Calculated properties

Within DFT-r2SCAN, Np2Se5 (space group P42/nmc) is found to have a largest atomic moment of 3.48 μB, a magnetisation of 0.49 T, a size of the spin polarisation at Fermi level of 84 % and a lead of parallel spins over the best other order of 6 meV per magnetic atom.